Computed values

Formula  System  Method  Remark  Quadrupole coupling C_Q of ⁶⁷Zn [MHz]
InGaZnO4 (amorphous)  Zn atom (bonded to 4 O; to 5 O without the defect; 2.35 Å from the defect) at an O vacancy (charge +2; the missing O was bonded to 1 In and 2 Zn; nearest metals In at 2.2 Å, Zn at 2.4 Å, Zn at 2.5 Å, Ga at 2.7 Å and Ga at 2.8 Å)  HSE06 on r2SCAN geometries  such values missed their lab check; a learned potential made the glass  -17.2